When a surface Co atom (bonded to 7 Si, and to N of the adsorbate; 0.6 Å below the adsorbate-free surface's top heavy atom) beside intact adsorbed Co(CO)3(NO) on Si-terminated bare CoSi2(111) surface (outermost trilayer Si-Co-Si) (coverage = 0.91/nm2) is calculated with r2SCAN ΔSCF on r2SCAN+rVV10 geometries (remark: its lab check passed, but had no case like this; at best metastable, as a reacted form is lower), the binding energy offset of the cobalt 2p3/2 photoemission peak from the substrate's own peak is 0.02 eV, the initial-state Co 2p3/2 chemical shift referenced to the substrate signal is 0.19 eV and the final-state contribution to the Co 2p3/2 core-level shift relative to the substrate peak is -0.17 eV.